Simulation summary

BiGeTe3 (P-31m); r2SCAN+rVV10; volume 34.0 Å³ per atom
Li2SrGeTe4 (I-42m); HSE06+D3; volume 28.2 Å³ per atom
Mo16Hf16C31S (R3m), no spin; r²SCAN; volume 11.5 Å³ per atom
Fe5GdSi3 (P4/mmm); r2SCAN+rVV10; volume 13.6 Å³ per atom